Calculations on gaseous GeEt4 (name: tetraethylgermane) with ωB97M-V//ωB97X-D3(BJ) yield a change in the cation's energy on relaxing from the neutral's geometry of -0.93 eV.
With scalar-relativistic r2SCAN, we obtain for a free pair of neutral chlorine and gold atoms (lowest unrestricted SCF solution located) an expectation value of S² (1.3 Å apart) of 0.00, an expectation value of S² (1.4 Å apart) of 0.00, an expectation value of S² (1.5 Å apart) of 0.00, an expectation value of S² (1.6 Å apart) of 0.00, an expectation value of S² (1.8 Å apart) of 0.00 and an expectation value of S² (2 Å apart) of 0.00.